Within r2SCAN molecular dynamics, the recoil ejection of OH from the surface of rearranged form of amorphous HfO2 with F, then modified (added HF: 3.3 per nm²) (8.114 eV of recoil energy imparted along the outward normal to the entire OH moiety, attached via 3 O–Hf bonds with its O lying 3.07 Å beneath the topmost atom, 1.19 nm² simulation cell, 0 K, single run) (remark: a learned potential made the glass) is found to have a vertical displacement of OH at 77.11 fs of 3.51 angstrom and a vertical displacement of OH at 98.53 fs of 4.00 angstrom.